Calculated properties

We ran HSE06 on r2SCAN+rVV10 geometries on Sb-doped polar orthorhombic Hf0.5Zr0.5O2 (Pca2₁) with Sb on 12.5% of cation sites and charge-compensating vacancies on 3.12% of O sites (zero stress, one Hf14Zr14Sb4O62 SQS supercell, coherent switching path through the t-phase) and found that its computed band gap (at the transition state) is 3.4 eV.
When the band of the Ge-H stretch of GeH bonded to B, Ge and two Si (one mode per cell) at the reacting site after the step BH3(g) → BH2* + H* (at the two atoms of one dimer (bare Ge and bare Ge)) on clean Si(001)-2×1 (2.4 nm² cell) is calculated with PBEsol (remark: not checked against measurements; the product may have lower forms; rough, from few k-points), the IIR per cell (in-plane, x + y) is 88 km/mol.
When W at the Al position (W_{Al}) in aluminium antimonide is calculated with r2SCAN+rVV10 with HSE06 band edges, the ZPL energy for hole capture by the 0 charge state is 0.95 eV, the relaxation energy for hole capture in charge state 0 is 0.17 eV, the mean phonon energy of the q → q + 1 hole-capture transition with q = 0 is 23 meV, the Huang–Rhys factor S (lower bound, hole capture, q = 0) is 7.2, the classical barrier height Eb for nonradiative h⁺ capture at q = 0 is 0.93 eV and the emission FWHM at room temperature for hole capture in charge state 0 is 0.23 eV.
We ran r2SCAN+rVV10 on ZrCp(NMe2)3 adsorbed on Ir(111), with a quarter layer of O in fcc hollows (2×2) (coverage 0.98 per nm², intact) and found that its net Bader charge of the adsorbate is 0.78 e and its work function shift upon adsorption is -1.70 eV.